Computed values

Crystal, Case, Theory, Remark, Result
interstitial oxygen in amorphous indium gallium zinc oxide (In:Ga:Zn = 2:1:2), "site relaxing to a peroxide at q = 0, with O–Ga = 1.98 Å and O–In = 2.24 Å on one O, O–Zn = 1.95 and 1.99 Å on the other", HSE06, "a learned potential made the glass; not checked against measurements, and a related check on crystals missed; a single hole may be bound too weakly; one site in one model; a lower form of another sort isn't counted", (0/−1) defect level below the bottom of the conduction band 0.20 eV; (−1/−2) defect level below the bottom of the conduction band 1.48 eV; (0/−1) defect level above the top of the valence band 2.03 eV; (−1/−2) defect level above the top of the valence band 0.76 eV
cubic Dy2O3, "substitutional In on the Dy site, at the 8a Wyckoff position with 6 O nearest neighbours, average distance 2.28 Å", r2SCAN with HSE06 band edges, such peaks were too low in GaN, "free-to-bound emission peak (radiative hole capture, initial q = -2) 3.09 eV"
gas-phase dissociative electron attachment e⁻ + SiCl2(OtBu) → SiCl(OtBu) + Cl⁻, -, PBE0-D3(BJ)//ωB97X-D3(BJ), not checked against measurements, "Eth (thermochemical, 0 K) -0.61 eV"
CH3I* on Si-terminated NbSi2(10-12), -, detailed balance with unit sticking on rev-vdW-DF2, this method missed its lab check on binding energies, log10 k_des (s⁻¹) at 200 °C 8.5; log10 k_des (s⁻¹) at 300 °C 9.6; log10 k_des (s⁻¹) at 400 °C 10.4
electron-attachment-induced fragmentation of vapor-phase CF2ClBr into CFClBr⁻ and neutral F, -, B2GP-PLYP-D3(BJ)//ωB97X-D3(BJ), not checked against measurements, "Eth (thermochemical, 0 K) 2.63 eV"
I/Cu(110) with 11.2 I atoms nm⁻² adsorbed on the originally clean surface, "reaction 1/2 I2(g) → I(surface), 0.72 nm^2 surface supercell", rev-vdW-DF2//r2SCAN+rVV10, "r2SCAN+rVV10 missed its lab check; a rebuilt layer, which a real surface needn't reach", average reaction energy from zero to this coverage -1.19 eV; ΔEr averaged over the coverage interval starting at 8.4 nm⁻² and ending at this coverage -0.42 eV
first transition state in the aqueous cleavage of the Ge-O bond of Ge(OH)3-OSiH3 (a cluster model of SiGe's oxide) by H2SO4, "3 further explicit waters, etchant at 1 mol/L, its parts already together, associative path; at this point: Ge-O forms and H transfer", B3LYP-D4/C-PCM, -, germanium–oxygen separation along the bond to the leaving group 1.808 Å; imaginary frequency magnitude 671 1/cm; forming Ge–O bond distance 2.130 Å; angle between the forming bond and the leaving-group bond 178 deg
gas-phase reaction AlH(CH3)2 → Al(CH3)2 + H, -, PBE0-D3(BJ), not checked against measurements, "ΔrH(298 K) 335.2 kJ mol⁻¹; ΔS_rxn (298 K, 1 bar) 108 J/(mol K)"
"NiAl (110) surface, bare before adsorption, with 8.7 × 10¹⁴ I atoms/cm² adsorbed", 0.92 nm^2 surface supercell, r2SCAN+rVV10, "a rebuilt layer, which a real surface needn't reach", "average Bader charge, before surface modification, on surface Ni atoms that receive 1 added I -1.81 e; mean Bader charge of surface Ni bonded to 1 added I, after modification -1.49 e; mean interatomic distance, prior to modification, along the Ni–Al back bonds that stay intact, for surface Ni binding 1 added I 2.445 Å; mean Ni–Al back-bond length after modification, intact back bonds of surface Ni bonded to 1 added I 2.446 Å"
cubic diamond (C), lead at a substitutional site (Pb_C), r2SCAN with HSE06 band edges, not converged with the cell's size; such peaks were too low in GaN, luminescence band maximum for radiative capture of an electron by the defect with charge +1 4.59 eV
amorphous In-Ga-Zn-O (In:Ga:Zn = 1:1:4), "12 O atoms (those within 4 Å of the defect) at an O vacancy (charge +2; the missing O was bonded to 1 In and 3 Zn; nearest metals Zn at 2.0 Å, Zn at 2.3 Å, In at 2.4 Å, Zn at 2.6 Å and Zn at 3.3 Å)", r2SCAN, "not checked against measurements; a learned potential made the glass; without the cell's charged background, about 0.2 eV higher per unit of positive charge", average initial-state O 1s BE shift vs. the same atoms in the defect-free cell 0.31 eV
gas-phase ion-pair formation e⁻ + TaMeCl3 → TaMeCl2⁺ + Cl⁻ + e⁻, -, B2GP-PLYP-D3(BJ)//ωB97X-D3(BJ), not checked against measurements, "Eth (thermochemical, 0 K) 8.24 eV"
neutral Cd atom interacting with a neutral Lu atom in vacuum, "lowest state found, E_int/Vnn, with Vnn the nuclear repulsion energy", scalar-relativistic r2SCAN, not checked against measurements, φ(r = 0.9 Å) 0.00727; φ(r = 1 Å) 0.00500; φ(r = 1.1 Å) 0.00351; φ(r = 1.2 Å) 0.00250; φ(r = 1.3 Å) 0.00180; φ(r = 1.4 Å) 0.00130
O vacancy with added NH near the interface of amorphous Al2O3 on amorphous InGaZnO4, 0.2 angstroms inside the InGaZnO4 (amorphous) from interface 1, HISS, one site in one model; the passivant doesn't stay bonded at the defect; includes a wider rearrangement of the stack; an unsure charge correction; the same calculation in HSE06 missed its lab check, Fermi level above the amorphous InGaZnO4 VBM at which charge states +4 and +3 have equal formation energy 1.81 eV; Fermi level above the amorphous InGaZnO4 VBM at which charge states +3 and 0 have equal formation energy 2.38 eV
scandium-doped wurtzite AlN (8.33% of cation sites), "zero stress, single Al44Sc4N48 SQS, homogeneous polarization switching via the nonpolar h-BN-like phase", HSE06 on r2SCAN+rVV10 geometries, not checked against measurements, "transition-state energy for polarization switching, relative to the initial polar state 180.4 meV per formula unit"
"zinc- and zirconium-codoped wurtzite AlN, with 16.7% and 16.7% of cation sites occupied, respectively", "(0001) growth plane, 0% biaxial strain, one quasi-random Al32Zn8Zr8N48 simulation cell, free of domain walls", r2SCAN+rVV10, not checked against measurements, C11 314 GPa; C12 144 GPa; C13 124 GPa; C33 266 GPa; C44 93 GPa